* silylation channel of the gas-phase HfF₄ + Si₂H₆ reaction leading to Hf(SiH₃)F₃ + SiH₃F: PW6B95-D3(BJ)//ωB97X-D3(BJ) (remark: not checked against measurements) Δ‡H at 298 K (singlet PES, referenced to separated reactants) 124.3 kJ/mol
* gas-phase abstraction Ni(tmeda)Cl2 + H → Ni(CH3N(CH2)CH2CH2N(CH3)CH3)Cl2 + H2, tmeda: tetramethylethylenediamine: ωB97M-V//ωB97X-D3(BJ) (remark: this method missed its lab check on activation energies; spin-contaminated) activation enthalpy ΔH‡ at 298 K for the doublet pathway from isolated reactants 60.6 kJ/mol